Calculated properties

Within DD-RSH-CAM, Ge vacancy in GaGeTe (space group R-3m) is found to have a (0/-) acceptor level above the valence band of 0.03 eV, a (0/-) acceptor level below the conduction band of 0.97 eV, a (-/2-) double acceptor level above the valence band of 0.10 eV and a (-/2-) double acceptor level below the conduction band of 0.89 eV.